First-principles data

[ωB97M-V/SMD//B3LYP-D4] TS1 (Hf(OH)₃-OHf(OH)₃ + HF, Hf–O cleavage, HfO₂ cluster model, aq.), no further explicit waters, etchant at 1 mol/L, a path on which the metal first binds the new group; at this point: Hf-F forms and H transfer: Hf(central)–O(leaving) Wiberg index = 0.86, IAO partial charge of the central Hf = 1.84 e, IAO atomic charge on the departing O atom = -0.85 e, Hf-F WBO (bond being formed) = 0.05
[ωB97M-V/SMD//B3LYP-D4] second intermediate in the aqueous cleavage of the Hf-O bond of HfF3-OSi(OH)3 (a cluster model of a silicate of Hf) by HCl, 3 further explicit waters, etchant at 1 mol/L, its parts already together, a path on which the metal first binds the new group; at this point: with the bond whole and a new group other than water on the metal: Hf(central)–O(leaving) Wiberg index = 0.35, IAO partial charge of the central Hf = 1.79 e, IAO atomic charge on the departing O atom = -0.86 e, Wiberg index of the Hf–Cl bond just formed = 0.65